{"formula": "the transition state for diffusion of B into the Co/Si-terminated CoSi2(110) surface", "case": "1.2 B atoms/nm², between its most stable site on the surface and that up to 2.15 Å deep", "xc": "rev-vdW-DF2", "z(B) − z(top atoms of clean surface) [Å]": 0.15, "nearest-neighbor B–Co distance [Å]": 1.89, "nearest-neighbor B–Si distance [Å]": 1.96, "net charge on boron (Bader partitioning) [e]": -0.82}
{"formula": "pristine (101) facet of anatase TiO2", "case": "N atom (bonded to H, N and C; donating an H bond to O) of intact adsorbed benzotriazole, adsorbed at an areal density of 0.86/nm²", "xc": "r²SCAN+rVV10", "interatomic distance between bonded N and H atoms [Å]": 1.04, "r(N-N) [Å]": 1.35, "interatomic distance between bonded N and C atoms [Å]": 1.35, "H-to-acceptor separation in the H bond donated to oxygen [Å]": 1.70, "height relative to the topmost heavy atom of the surface before adsorption [Å]": 1.8}
{"formula": "splitting of surface-bound SiH3Cl into surface-bound SiH2Cl and one hydrogen adatom on the Si termination of C54-TiSi2(111) precovered with CH3CH(CH3)O at an areal density of 4.4 nm⁻²", "case": "lateral cell area: 1.36 nm²", "xc": "rev-vdW-DF2", "remark": "the layer has a lower arrangement that the search missed; the surface itself rearranges; counts from the reactant's rearranged layer; the top may be too high, as its layer is in a higher form than the reactant's; the search may have missed a lower arrangement of the layer", "length of the breaking Si-H bond in the transition state [Å]": 2.05, "ν_imag of the transition state (magnitude, slab frozen) [cm⁻¹]": 399, "net charge on the adsorbate at the saddle point (Bader partitioning) [e]": -0.87, "zero-point energy correction to the forward activation energy [eV]": -0.08}
{"formula": "SrZrO3 perovskite with 1 W on Zr sites and 1 strontium vacancy per 8 f.u.", "case": "most favorable arrangement found, cell and ions relaxed, space group P1, pseudo-cubic axes with a ≤ b ≤ c, monodomain fixed-strain response at 0 K", "xc": "PBEsol", "remark": "the same calculation in r2SCAN+rVV10 missed its lab check; the cell is polar, so this may be a frozen ferroelectric's response", "Tr(ε_static)/3": 47.6, "ε_a(0)": 58.7, "static dielectric tensor component ε_bb": 47.5, "zero-frequency relative permittivity for E ∥ c": 36.7}